DFT results

| Compound | Space group | Theory | R at λ = 450 nm [%] | R at λ = 550 nm [%] | R at λ = 633 nm [%] | R at λ = 650 nm [%] |
|---|---|---|---|---|---|---|
| Au8 Bi3 Ca1 | R3m, no. 160 | DFT (r2SCAN) | 58 | 59 | 61 | 61 |
| Ga1 In1 Sc4 Zn2 | R3̄m, no. 166 | DFT (r2SCAN) | 50 | 53 | 56 | 56 |
| Ag1 Ba1 Mg2 | R3m, no. 160 | DFT (r2SCAN) | 47 | 48 | 70 | 71 |
| ScMgAu2Ga2 | P-3m1 | DFT (r2SCAN) | 48 | 47 | 52 | 53 |
| La3Mg2Sn4 | C2/m | DFT (r2SCAN) | 51 | 49 | 49 | 49 |
| P5 Y4 Zr1 | I4/mmm, no. 139 | DFT (r2SCAN) | 35 | 37 | 38 | 37 |
| Au2 In1 Mg3 | Pmc2₁, no. 26 | DFT (r2SCAN) | 74 | 72 | 79 | 80 |
| TaNbV2Ni2 | Amm2 | DFT (r2SCAN) | 60 | 59 | 61 | 62 |
| beta-YbAlB₄ | - | DFT (r2SCAN) | 38 | 45 | 49 | 50 |
| SrIr4Ga6 | P-6m2 | DFT (r2SCAN) | 57 | 59 | 61 | 61 |
| Al1 Ni1 Si1 | R3̄m, no. 166 | DFT (r2SCAN) | 48 | 36 | 37 | 41 |
| BaLa2Ni4Ga2 | C2/m | DFT (r2SCAN) | 52 | 51 | 54 | 55 |
| MgGa2 | Cmmm | DFT (r2SCAN) | 85 | 87 | 86 | 86 |
| C3 O1 Se4 Y8 | R3̄m, no. 166 | DFT (r2SCAN) | 28 | 30 | 29 | 28 |
| P1 Pa1 Ru1 | P6̄m2, no. 187 | DFT (r2SCAN) | 56 | 52 | 55 | 54 |
| Bi3 Sb1 Te4 Y8 | R3̄m, no. 166 | r2SCAN+rVV10 | 34 | 32 | 28 | 27 |